At the PBEsol+SOC level, Pt$_3$Ca$_2$Sb (space group R$\bar{3}$m) shows a calculated electronic band gap of 0.00 eV.

At the HSE06 level, MgHf3As4 (space group Pm-3m) shows a calculated electronic band gap of 0.00 eV.

At the MN12-SX level, ScNaSeTe (space group I2$_1$2$_1$2$_1$) shows a calculated electronic band gap of 2.89 eV.

At the HSE06 level, ScGa$_5$InN$_7$ (space group R3m) shows a calculated electronic band gap of 2.20 eV.